Simulation summary

Crystal; Space group; Case; Functional; Remark; Electron affinity (EA) [eV]; expt.
lithium nitride (101̄0); P6/mmm; 12.5 Å slab; r2SCAN meta-GGA; -; 1.6; -
orthorhombic tridymite (silica); C222₁; (110) facet, 4.4 Å slab; HSE06@PBE; -; 2.5; SiO2 (amorphous): electron affinity = 0.9 eV (300 K, approximate)
Hg₃AsSe₄I; P6₃mc; two-dimensional crystal, layer count 1; DFT-LDA; doubtful; 4.2; -
wurtzite SiGe (101̄0); -; 13.5 Å film with H-terminated surfaces; HSE06@PBE; -; 3.3; -
BiSbSTe2; R3m; sheet, 2 layers; PBE+D3; doubtful; 5.5; -
InGaSe₂; -; neutral Se vacancy (next to 1 Ga and 2 In) in a sheet, 48-atom simulation cell; DFT (PBEsol); doubtful; 3.8; -
HfZrS₆; -; two-dimensional crystal; HSE03; -; 4.7; -
Sn2GeSi; R3m; (11-20) surface, 6.4 Å film, hydrogen-capped; HSEsol; -; 3.3; -